PBEsol+DMFT gives the (100) surface of Ni4Cu3 (space group I4/mmm) (3.7 Å film) a maximum long-time d-shell magnetic moment in the paramagnetic phase of 0.713 μ_B, a largest instantaneous d-shell magnetic moment of 1.032 μ_B and a mass enhancement factor of 5.973.

DFT-PBEsol predicts that a (11-20)-oriented surface of Co2 Rh3 Ru3 (space group R-3m) (thickness t = 5.3 Å) has a mean nearest-neighbour distance of 2.450 Å, a geometric slab thickness excluding atomic radii of 3.772 Å and a min. internuclear distance of 2.374 Å.

PBEsol+SOC predicts that Ir3 Pt1 (space group P4/mmm) has a N(E) within ~0.4 eV of E<sub>F</sub> of 1.079 states/eV per atom.

TM gives a neutral platinum vacancy (site 2 of 4) in La2 Mn1 Pt9 (space group P4/mmm) (24-atom supercell, elemental reference states) (remark: doubtful: it includes the strain energy of another functional's geometry) a formation energy of 1.0 eV.

DFT-PBEsol predicts that a bromine-for-carbon substitution in Mo<sub>2</sub>GaC MAX phase (1-in-8 replacement) has a substitution energy E<sub>sub</sub> of 4.4 eV.

PET-OMat-S (machine-learned potential) predicts that a (110)-oriented surface of Co1 Ru4 Ta2 Ti3 (space group P4mm) (thickness t = 4.3 Å) has a surface energy of 2.1 J m-2.

DFT-PBEsol predicts that the neutral hydrogen interstitial in C3 Ti1 Zr2 (space group I4/mmm) (30-atom supercell, elemental reference states) has a formation energy of 0.4 eV.

r2SCAN+rVV10 predicts that Au1 Ba2 La1 (space group P4mm) has a N(E) within ~0.2 eV of E<sub>F</sub> of 1.287 states/eV per atom and an avg. Fermi velocity v<sub>F</sub> of 2.783 10⁵ m/s.